## trigonal SnBr₂ [P3̄m1], 2D sheet, layer count 2
MS2 results
electron affinity: 4.17 eV

## wurtzite MgTe, substitutional molybdenum on the magnesium site (MoMg), 1-in-24 replacement
r²SCAN results
net spin moment of the cell: 4 μB
largest spin moment on one atom: 3.055 μB

## tetragonal CaSiN₂ [I4̄2d]
r²SCAN results
hole mass (harmonic mean over directions): 1.318 m_e

## rhombohedral Ag₂RhCl₆ [R3̄], 2D sheet, layer count 2
LDA results
density of states within about 0.2 eV of the Fermi level: 1.190 states/eV per atom

## hexagonal HfGe₂ [P6₂22], (0001) surface, 7.0-Å-thick slab
HSEsol results
work function: 3.84 eV

## triclinic KGeCl₃ [P1̄], neutral native germanium interstitial (Geᵢ), 30 atoms per supercell
BEEF-vdW results
calculated widest gap near the Fermi level: 1.971 eV
calculated gap between filled and empty levels: 1.971 eV

## tetragonal La₃Zn₂Ga [P4/mmm], substitutional silver on the zinc site (AgZn), 1-in-8 replacement
r²SCAN+SOC results
density of states within about 0.4 eV of the Fermi level: 0.861 states/eV per atom

## tetragonal Ba₂O [P4/nmm], (100) surface, 12.6-Å-thick slab
r²SCAN+SOC results
density of states within about 0.2 eV of the Fermi level: 0.867 states/eV per atom

## cubic ZrIrPdAl [F4̄3m]
GGA-PBEsol results
density of states within about 0.4 eV of the Fermi level: 0.574 states/eV per atom

## tetragonal ScFe₄Si₂ [P4₂/mnm], neutral missing silicon atom (VSi), 28 atoms per supercell
GGA-PBEsol results
density of states within about 0.4 eV of the Fermi level: 0.882 states/eV per atom
spin polarisation near the Fermi level: -2.91 %
net spin moment of the cell: 16.34 μB
largest spin moment on one atom: 1.659 μB

## tetragonal RbKMgH₄ [I4mm], neutral native potassium interstitial (Kᵢ), 63 atoms per supercell
r²SCAN results
largest shift of a host atom: 0.475 Å

## tetragonal EuGa₂Al₂ [I4/mmm], (100) surface, 6.3-Å-thick slab
GGA-PBEsol results
remark: doubtful
density of states within about 0.2 eV of the Fermi level: 1.304 states/eV per atom
spin polarisation near the Fermi level: 59.42 %